monoclinic Nb6C5O (space group C2/m, no. 12) by r²SCAN → mean Bader charge (Nb) 1.80 e, mean Bader charge (C) -1.87 e, mean Bader charge (O) -1.42 e
RbTl2TaI8 (space group P2/m) by r²SCAN+rVV10 → mean Bader charge (Rb) 0.84 e, mean Bader charge (Tl) 0.57 e, mean Bader charge (Ta) 1.88 e, mean Bader charge (I) -0.48 e
Y11Co4In9 (space group Cmmm) by r²SCAN → mean Bader charge (Y) 1.46 e, mean Bader charge (Co) -1.32 e, mean Bader charge (In) -1.20 e
triclinic C17H22O5S (space group P1, no. 1) by r²SCAN+rVV10 → mean Bader charge (C) 0.28 e, mean Bader charge (H) 0.06 e, mean Bader charge (O) -1.18 e, mean Bader charge (S) -0.03 e